First-principles data

AlB₇P₈ [Imm2], at 1 gigapascals | PBE+D3(BJ) | volume: 16 Å³ per atom
La2Y2Lu2O9 [P3m1], -1.2% uniaxial strain along [0001] | DFT-PBE | volume: 14 Å³ per atom
VNiCu [Imm2], +1.5% uniaxial strain along [001] | DFT (LDA) | volume: 11 Å³ per atom
cubic Laves phase Al₂La | PW91 | volume: 23 Å³ per atom